First-principles data

According to MS-B86bl, Mn5Ni (space group P-62m) has a formation energy of 0.18 eV/atom. At the revTPSS level, monoclinic Hg2SeTe (space group Cm, no. 8) (remark: doubtful: it includes the strain energy of another functional's geometry) shows a formation energy of -0.11 eV/atom. At the TPSS level, Pt2TeSe (space group P4/mmm) (remark: doubtful: it includes the strain energy of another functional's geometry) shows a formation energy of 0.02 eV/atom. According to MS2, tetragonal CoRu2MgC (space group P4/mmm, no. 123) has a formation energy of 0.10 eV/atom. At the AM05 level, Sn3Pb2Si3 (space group P3m1) shows a formation energy of 0.28 eV/atom. According to optPBE-vdW, Na2VS2F (space group C2/m) (remark: doubtful: it includes the strain energy of another functional's geometry) has a formation energy of -1.74 eV/atom. At the SevenNet-l3i5 (machine-learned potential) level, trigonal Zn3SrBa3Cl14 (space group P31m, no. 157) shows a formation energy of -1.95 eV/atom. According to r2SCAN+D3(BJ), monoclinic In2Te2S3 (space group C2/m, no. 12) has a formation energy of -0.39 eV/atom. At the MACE-MPA-0 (machine-learned potential) level, HgTa2O6 (space group P42/mnm) shows a formation energy of -2.43 eV/atom. At the PBEsol level, trigonal In2CuAg2Pd (space group P3m1, no. 156) shows a formation energy of -0.15 eV/atom. According to r2SCAN, Ba2InSbO6 (space group P4/mmm) has a formation energy of -2.39 eV/atom. According to r2SCAN, tetragonal Cu6NiNb2Ti (space group P4mm, no. 99) has a formation energy of 0.01 eV/atom. At the MACE-MPA-0+D3(BJ) (machine-learned potential) level, monoclinic C7H8N4S (space group P21, no. 4) shows a formation energy of -0.13 eV/atom. According to HSE06, monoclinic HfPbNa2Se4 (space group P2/m, no. 10) has a formation energy of -1.21 eV/atom. According to RPA@r2SCAN, MgPtGa (space group I4mm) (remark: doubtful: it includes the strain energy of another functional's geometry) has a formation energy of -0.64 eV/atom. According to TPSS, monoclinic KO3I (space group P21/m, no. 11) (remark: doubtful: it includes the strain energy of another functional's geometry) has a formation energy of -0.92 eV/atom. When KO3I (P21/m) is measured, the formation enthalpy is -508.2 kJ/mol (monoclinic, 298 K).